Simulation summary

vdW-DF2 gives TiCr₂Mn in F4̄3m a near-Fermi-level density of states (DOS, window half-width ≈ 0.4 eV) of 0.767 states/eV per atom. LDA gives Y₄PdGa₁₂ in Im3̄m a near-Fermi-level density of states (DOS, window half-width ≈ 0.4 eV) of 0.252 states/eV per atom. HSE06 gives GaGeSb in P3̄m1 a near-Fermi-level density of states (DOS, window half-width ≈ 0.4 eV) of 0.052 states/eV per atom. PBEsol gives W₂C in Pbcn a near-Fermi-level density of states (DOS, window half-width ≈ 0.4 eV) of 0.482 states/eV per atom. optB88-vdW predicts that Ti₂IrGe₂ in C2/m has a near-Fermi-level density of states (DOS, window half-width ≈ 0.4 eV) of 0.649 states/eV per atom. PBEsol gives Nb-site Rh in AlB2-type NbB₂ (substituted fraction x = 1/8) a near-Fermi-level density of states (DOS, window half-width ≈ 0.4 eV) of 0.331 states/eV per atom. rev-vdW-DF2 gives Sr₂Ir₄ZnSn₃ in P4̄m2 a near-Fermi-level density of states (DOS, window half-width ≈ 0.4 eV) of 0.423 states/eV per atom. PBEsol predicts that a neutral Hf-on-Mg antisite in MgHfNi4 in F-43m (24-atom cell) has a near-Fermi-level density of states (DOS, window half-width ≈ 0.4 eV) of 0.760 states/eV per atom. PBEsol gives substitutional Ga (site 4 of 4) in Mn in I4̄3m (substituted fraction x = 1/29) (remark: doubtful: the cells may be in different spin or electronic states, so their differences needn't come from the stated change) a near-Fermi-level density of states (DOS, window half-width ≈ 0.4 eV) of 1.226 states/eV per atom, a spin polarisation near the Fermi level of 2.44 %, a total spin magnetic moment of the cell of 2.194 Bohr magnetons and a highest spin magnetic moment among all atomic sites of 2.166 Bohr magnetons. HSE06 gives a neutral Mg vacancy in Ca4MgSn3 in C2/c (32-atom cell) a near-Fermi-level density of states (DOS, window half-width ≈ 0.4 eV) of 0.607 states/eV per atom. PBEsol predicts that Hf₂CuGa in Fm3̄m has a near-Fermi-level density of states (DOS, window half-width ≈ 0.4 eV) of 0.510 states/eV per atom. PBEsol gives a neutral Si-site vacancy (site 1 of 5) in GeSi₈C₃ in Pmm2 (cell size N_atoms = 24) a near-Fermi-level density of states (DOS, window half-width ≈ 0.4 eV) of 0.242 states/eV per atom. LDA gives I substituting for S in 2H-TaS2 in P63/mmc (1 in 16) (remark: doubtful: the cells may differ in a second way, such as a distortion that only some of them made, so their differences needn't come from the stated change) a near-Fermi-level density of states (DOS, window half-width ≈ 0.4 eV) of 0.515 states/eV per atom. r²SCAN gives a neutral Rh-site vacancy in RhAl₃ in P4₂/mnm (cell size N_atoms = 32) a near-Fermi-level density of states (DOS, window half-width ≈ 0.4 eV) of 0.218 states/eV per atom. r²SCAN+D3(BJ) predicts that a neutral Ti-on-Nb antisite defect in Ti₂Nb₂C₃ in P1̄ (cell size N_atoms = 28) has a near-Fermi-level density of states (DOS, window half-width ≈ 0.4 eV) of 0.377 states/eV per atom. HSE06 predicts that Ta-site Mo in A15 Ta₃Au in Pm3̄n (substituted fraction x = 1/24) has a near-Fermi-level density of states (DOS, window half-width ≈ 0.4 eV) of 0.860 states/eV per atom. r²SCAN predicts that Bi-site Sn in Ba₂Bi in I4/mmm (substituted fraction x = 1/10) (remark: doubtful: the average over energy may be far from the value at the Fermi level itself, and can even change the other way) has a near-Fermi-level density of states (DOS, window half-width ≈ 0.4 eV) of 0.449 states/eV per atom. r²SCAN+rVV10 gives AuCu₅Zn₂ in Pbam a near-Fermi-level density of states (DOS, window half-width ≈ 0.4 eV) of 0.277 states/eV per atom. LDA predicts that BaSr2Fe2O6 in I4/mmm (remark: not the ground state) has a near-Fermi-level density of states (DOS, window half-width ≈ 0.4 eV) of 0.432 states/eV per atom, a spin polarisation near the Fermi level of -65.95 % and a highest spin magnetic moment among all atomic sites of 3.353 Bohr magnetons. vdW-DF2 gives La₄SbSeS₂ in Pmmm a near-Fermi-level density of states (DOS, window half-width ≈ 0.4 eV) of 0.619 states/eV per atom. LDA predicts that Na substituting for Ru in RuO2 in P42/mnm (1 in 8) has a near-Fermi-level density of states (DOS, window half-width ≈ 0.4 eV) of 0.569 states/eV per atom. HSEsol predicts that Pd₅S₂ in C2/c has a near-Fermi-level density of states (DOS, window half-width ≈ 0.4 eV) of 0.386 states/eV per atom. HSE06 predicts that V substituting for Ti in ε-Ti2N in P42/mnm (25% V) (remark: doubtful: the average over energy may be far from the value at the Fermi level itself, and can even change the other way) has a near-Fermi-level density of states (DOS, window half-width ≈ 0.4 eV) of 0.407 states/eV per atom. HSE06 gives Mo-site W in rhombohedral MoB₂ (substituted fraction x = 1/8) a near-Fermi-level density of states (DOS, window half-width ≈ 0.4 eV) of 0.244 states/eV per atom.